HgZn4TeSe4 in I-4m2
functional: r²SCAN+rVV10
net magnetic moment μ: 0.00 Bohr magnetons per atom

Pb2SbCl in R-3m, (10-17) surface
functional: r2SCAN meta-GGA
surface energy γ: 0.25 J/m²

La5AuTe4 in I4/m
functional: r²SCAN+rVV10
bulk modulus B: 60 GPa

LaGeSbO6 in P312
functional: r2SCAN meta-GGA
self-trapped electron level depth: 1.94 eV
self-trapping energy EST for electrons: 0.42 eV